* clean tungsten (110) surface, reaction C5H7N2* + H2 → IMe + H* at a full inhibitor layer of 1,3-dimethylimidazol-2-ylidene (bound by IMe → C5H7N2* + ½ H2; 3.4 per nm²), surface cell area 1.48 nm², p = 10 Pa: transition-state theory on r²SCAN+rVV10 (remark: this method missed its lab check on layers' densities and losses; the saddle may be that of another motion) Arrhenius activation energy of the reaction from the adsorbed state (250 °C) 0.35 eV, log10 of the prefactor of the reaction from the adsorbed state in s⁻¹ (250 °C) 10.1, log10 of the rate constant of the reaction from the adsorbed state in s⁻¹ (250 °C) 6.8, log10 of the reverse rate constant in s⁻¹ (250 °C) 7.6, log10 of the reaction probability per collision (250 °C) -12.7
* amorphous MoO3 with an OH density of 4.1 nm⁻², as a model of native Mo oxide, reaction O-H* + Ru(tmm)(CO)3 → O-Ru(CO)3(tmm·H)* (Ru(tmm)(CO)3 = tricarbonyl(trimethylenemethane)ruthenium) at a full inhibitor layer of butanethiol (bound by BuSH + OH* → C4H9S* + H2O; 4.1 per nm²), less one molecule per cell,, in-plane cell area 1.46 nm²: optB88-vdW//r²SCAN+rVV10 (remark: not checked against measurements; from a constrained structure, not a true saddle; one patch of a glass that a learned potential made) transition-state energy (relative to the separated reactants) 0.72 eV, activation barrier (from the adsorbed state) 1.78 eV, shift of the transition-state energy by the inhibitor (inhibited less uninhibited surface, each at its best site) 0.72 eV
* clean copper (111) surface, reaction HfCl4 → HfCl3* + Cl* at a full inhibitor layer of FC6H4NH2 (bound by FC6H4NH2 → C6H5NF* + ½ H2; 5.4 per nm²), less one molecule per cell,, surface cell area 1.48 nm², p = 10 Pa: transition-state theory on optB88-vdW//r²SCAN+rVV10 (remark: not checked against measurements; the inhibitors move aside, over an unknown barrier; the product can fall back, so it assumes a further step that takes 1 s; the top may be a constrained point on the way into the layer; with estimated vibrations) log10 of the net rate per site in s⁻¹, ignoring competing reactions (150 °C) -17.1, log10 of the net rate per site in s⁻¹, ignoring competing reactions (250 °C) -16.2, log10 of the net rate per site in s⁻¹, ignoring competing reactions (350 °C) -15.5
* a-Si3N4 slab terminated by NH2 (4.3 nm⁻²) and NH (4.3 nm⁻²), tris(methylcyclopentadienyl)yttrium adsorbed, in-plane cell area 1.16 nm²: transition-state theory on optB88-vdW//r²SCAN+rVV10 (remark: not checked against measurements; one patch of a glass that a learned potential made; the reference surface relaxed to a lower form; the slab has a lower form) Arrhenius activation energy of molecular desorption (250 °C) 1.61 eV, log10 of the rate constant of molecular desorption in s⁻¹ (150 °C) 0.2, log10 of the rate constant of molecular desorption in s⁻¹ (250 °C) 3.9, log10 of the rate constant of molecular desorption in s⁻¹ (350 °C) 6.3, log10 of the rate constant of molecular desorption in s⁻¹ (450 °C) 8.1
* pristine TiN(100), reaction [C5H7O2]* + RuCpEt(CO)2 → Et* + [C5H7O2]Ru(C5H5)(CO)2* (RuCpEt(CO)2 = dicarbonyl(cyclopentadienyl)(ethyl)ruthenium) at a full inhibitor layer of acetylacetone (enol) (bound by Hacac → C5H7O2* + ½ H2; 3.4 per nm²), surface cell area 1.78 nm², p = 10 Pa: transition-state theory on r²SCAN+rVV10 (remark: not checked against measurements; from a constrained structure, not a true saddle; its electronic state is in doubt; the final products' energy is unknown; with estimated vibrations) log10 of the net rate per site in s⁻¹, ignoring competing reactions (150 °C) -51.5, log10 of the net rate per site in s⁻¹, ignoring competing reactions (250 °C) -42.1, log10 of the net rate per site in s⁻¹, ignoring competing reactions (350 °C) -35.6
* uncovered cubic TaN(100) in a distorted form, full inhibitor layer of butylphosphonic acid (bound by BuPO3H2 → PC4H10O3* + ½ H2), 1.54 nm² supercell, coverage of 5.2 molecules/nm²: r²SCAN+rVV10 (remark: its electronic state is in doubt; r2SCAN+rVV10's magnetism here may be an artefact) diameter of the widest opening once the most weakly held molecule is removed 1.0 Å, fraction of the surface covered by the molecules' van der Waals spheres 1, diameter of the widest opening 0.0 Å, mean height of the molecules' top atoms above the surface 8.1 Å
* hydroxylated α-cristobalite SiO2(101) (4.9 single silanols/nm²), tricarbonyl(trimethylenemethane)ruthenium adsorbed on a full inhibitor layer of (dimethylamino)trimethylsilane (bound by SiMe3(NMe2) + H* → SiC3H9* + C2H7N; 2.5 per nm²), less one molecule per cell,, in-plane cell area 1.63 nm²: HSE06-D3(BJ)//r²SCAN+rVV10 (remark: not checked against measurements) molecular adsorption energy (negative if bound) -0.77 eV
* clean ruthenium (10-10) surface, reaction MoCl5 → MoCl4* + Cl* at a full inhibitor layer of (dimethylamino)trimethylsilane (bound by SiMe3(NMe2) → SiC5H14N* + ½ H2; 2.2 per nm²), less one molecule per cell,, surface cell area 0.92 nm², p = 10 Pa: transition-state theory on rev-vdW-DF2//r²SCAN+rVV10 (remark: not checked against measurements; its electronic state is in doubt; r2SCAN+rVV10's magnetism here may be an artefact; with estimated vibrations) Arrhenius activation energy of the reaction from the adsorbed state (400 °C) 0.53 eV, log10 of the rate constant of the reaction from the adsorbed state in s⁻¹ (400 °C) 9.2, log10 of the reverse rate constant in s⁻¹ (400 °C) 8.4, log10 of the forward rate per site in s⁻¹, ignoring the reverse reaction (400 °C) 4.1
* clean molybdenum (110) surface, reaction MoO2Cl2 → MoO2Cl* + Cl* at a full inhibitor layer of (dimethylamino)dimethyl(octyl)silane (bound by SiMe2(nOct)(NMe2) → SiC12H28N* + ½ H2; 2.6 per nm²), surface cell area 1.54 nm², p = 10 Pa: transition-state theory on optB88-vdW//r²SCAN+rVV10 (remark: not checked against measurements; from a constrained structure, not a true saddle; other bonds change too; the adsorbed precursor is ionized, so this holds only at about one per cell; the inhibitors move aside, over an unknown barrier; the top may be a constrained point on the way into the layer; with estimated vibrations) log10 of the net rate per site in s⁻¹, ignoring competing reactions (250 °C) -8.0, log10 of the net rate per site in s⁻¹, ignoring competing reactions (400 °C) -5.9, log10 of the net rate per site in s⁻¹, ignoring competing reactions (550 °C) -4.8
* amorphous-like RuO2 layer on Ru(0001) with 3.8 surface OH per nm² (modelling Ru's native oxide), reaction [C4H9O3P]H* + Ru(EtCp)2 → [C4H9O3P]Ru(EtCp)* + EtCpH (Ru(EtCp)2 = bis(ethylcyclopentadienyl)ruthenium) at a full inhibitor layer of butylphosphonic acid (bound by BuPO3H2 + OH* → PC4H10O3* + H2O; 3.8 per nm²), less one molecule per cell,, surface cell area 1.57 nm², p = 10 Pa: transition-state theory on r²SCAN+rVV10 (remark: not checked against measurements; one patch of a glass that a learned potential made; the reference layer relaxed to a lower form; with estimated vibrations) Arrhenius activation energy of desorption of the gaseous product (250 °C) 0.92 eV, log10 of the prefactor of desorption of the gaseous product in s⁻¹ (250 °C) 18.0, log10 of the rate constant of desorption of the gaseous product in s⁻¹ (250 °C) 9.1
* non-crystalline Al2O3 with 7.2 surface OH groups per square nanometer, reaction [C6H5FN]* + MoCl5 → Cl* + [C6H5FN]MoCl4 at a full inhibitor layer of FC6H4NH2 (bound by FC6H4NH2 + OH* → C6H5NF* + H2O; 3.6 per nm²), surface cell area 1.11 nm², p = 10 Pa: transition-state theory on HSE06-D3(BJ)//r²SCAN+rVV10 (remark: not checked against measurements; from a constrained structure, not a true saddle; one patch of a glass that a learned potential made; the constraint may raise the top; the slab has a lower form; with estimated vibrations) log10 of the reaction probability per collision (400 °C) -10.9
* amorphous Ta2O5 with 4.7 OH per nm², carrying the product of O-H* + Mo(NMe2)4 → O-Mo(NMe2)3* + HNMe2 (with further changes of bonds), reaction Mo(NMe2)2(NMe2·H)* + H2 → MoH(NMe2)(NMe2·H)* + HNMe2, surface cell area 1.27 nm², p = 10 Pa: transition-state theory on HSE06-D3(BJ)//r²SCAN+rVV10 (remark: not checked against measurements; one patch of a glass that a learned potential made; the precursor's own reaction is doubtful; the slab has a lower form) Arrhenius activation energy of the reaction from the adsorbed state (250 °C) 1.09 eV, log10 of the rate constant of the reaction from the adsorbed state in s⁻¹ (250 °C) 0.6, log10 of the reverse rate constant in s⁻¹ (250 °C) 4.0, Arrhenius activation energy of desorption of the gaseous product (250 °C) 0.64 eV, log10 of the rate constant of desorption of the gaseous product in s⁻¹ (250 °C) 11.3, log10 of the reaction probability per collision (250 °C) -12.1
* hydroxylated m-ZrO2(-111) with 4.5 bridging OH/nm², tetrakis(dimethylamido)zirconium adsorbed on a full inhibitor layer of aniline (bound by aniline + OH* → C6H6N* + H2O; 2.3 per nm²), less one molecule per cell,, surface cell area 1.33 nm², p = 10 Pa: transition-state theory on r²SCAN+rVV10 (remark: not checked against measurements; with estimated vibrations) log10 of the equilibrium fractional coverage by the intact molecule, ignoring reactions (250 °C) -1.3
* amorphous HfO2 with 6.7 F per nm², reaction [C4H9S]* + MoO2Cl2 → Cl* + [C4H9S]MoO2Cl at a full inhibitor layer of butanethiol (bound by BuSH + F* → C4H9S* + HF; 4.2 per nm²), 1.19 nm² cell: optB88-vdW//r²SCAN+rVV10 (remark: not checked against measurements; an unconfirmed saddle; one patch of a glass that a learned potential made; the slab has a lower form) transition-state energy (relative to the separated reactants) -0.65 eV, activation barrier (from the adsorbed state) 0.34 eV
* H-terminated Si(100)-(2×1), one H per surface dimer atom, reaction Si-H* + MoO2(acac)2 → Si-MoO2(acac)* + Hacac (MoO2(acac)2 = bis(acetylacetonato)dioxomolybdenum), in-plane cell area 2.36 nm²: r²SCAN+rVV10 length of the new Mo-Si bond in the product 2.61 Å
* amorphous WO3 slab with a surface OH density of 4.1 per nm², modeling the native oxide on tungsten, reaction O-H* + MoO2Cl2 → O-MoO2Cl* + HCl at a full inhibitor layer of trimethoxy(propyl)silane (bound by Si(nPr)(OMe)3 + H* → SiC5H13O2* + CH4O; 2.0 per nm²), less one molecule per cell,, surface cell area 1.46 nm², p = 10 Pa: transition-state theory on ωB97M-V//r²SCAN+rVV10 (remark: not checked against measurements; from a constrained structure, not a true saddle; one patch of a glass that a learned potential made; the separated products may be too high; with estimated vibrations) log10 of the net rate per site in s⁻¹, ignoring competing reactions (250 °C) 0.5, log10 of the net rate per site in s⁻¹, ignoring competing reactions (400 °C) 0.2, log10 of the net rate per site in s⁻¹, ignoring competing reactions (550 °C) 0.1
* non-crystalline TiO2 with 4.1 surface OH groups per square nanometer, reaction Ru(acac)2(CO)2 → RuC12H14O6* (in which its C bonds to the surface's O; Ru(acac)2(CO)2 = bis(acetylacetonato)dicarbonylruthenium), in-plane cell area 1.46 nm²: rev-vdW-DF2//r²SCAN+rVV10 (remark: not checked against measurements; one patch of a glass that a learned potential made) reaction energy (from the separated reactants to the adsorbed products) -0.27 eV
* clean platinum (111) surface, reaction Ru(tmm)(CO)3 → C7H5O3Ru* + H* (by C-H scission; Ru(tmm)(CO)3 = tricarbonyl(trimethylenemethane)ruthenium) at a full inhibitor layer of 3-hexyne (bound by hexyne → C6H9* + ½ H2; 3.0 per nm²), in-plane cell area 1.67 nm²: r²SCAN+rVV10 (remark: an unconfirmed saddle) Bader charge of the reacting C atom at the transition state -0.14 e, Bader charge of the reacting H atom at the transition state 0.08 e
* bare cubic TaN(100), distorted versus amorphous SiO2 with 4.1 OH per nm², initial uptake of dichlorobis(cyclopentadienyl)hafnium with no inhibitor, precursor at 10 Pa: transition-state theory on optB88-vdW//r²SCAN+rVV10 (no better than guessing on published processes) (remark: r2SCAN+rVV10 missed its lab check on sticking probabilities; first steps on ideal surfaces, not a film's selectivity; one patch of a glass that a learned potential made; the limits are for a further step that takes 1 s or no time; the reference surface relaxed to a lower form; the slab has a lower form; this approach missed its lab check on selectivity; uptake on SiO2 may be too low; uptake on TaN(100) may be too high) lower limit of log10 of the uptake rate on TaN(100) over that on SiO2 (150 °C) 0.0, upper limit of log10 of the uptake rate on TaN(100) over that on SiO2 (150 °C) 1.1
* Co native oxide surface model: wurtzite CoO(0001), 5.7 OH/nm², all bridging, reaction O-[C3H9Si]* + HfCl4 → O-HfCl3* + [C3H9Si]Cl at a full inhibitor layer of (dimethylamino)trimethylsilane (bound by SiMe3(NMe2) + H* → SiC3H9* + C2H7N; 2.8 per nm²), less one molecule per cell,, in-plane cell area 1.40 nm²: r²SCAN+rVV10 (remark: not checked against measurements; a higher saddle may lie on the way; from a constrained structure, not a true saddle) transition-state energy (relative to the separated reactants) -0.96 eV, activation barrier (from the adsorbed state) 2.35 eV
* Si0.5Ge0.5(100) surface in which each Si–Ge dimer has OH on Si and H on Ge, with the OH alternating between the two sides of the row, reaction O-[C3H9Si]* + Hf(NMe2)4 → O-Hf(NMe2)3* + [C3H9Si]NMe2 (Hf(NMe2)4 = tetrakis(dimethylamido)hafnium) at a full inhibitor layer of (dimethylamino)trimethylsilane (bound by SiMe3(NMe2) + H* → SiC3H9* + C2H7N; 3.3 per nm²), less one molecule per cell,, in-plane cell area 1.22 nm²: r²SCAN+rVV10 (remark: not checked against measurements; from a constrained structure, not a true saddle; one random arrangement of the alloy) transition-state energy (relative to the separated reactants) 1.52 eV, activation barrier (from the adsorbed state) 2.31 eV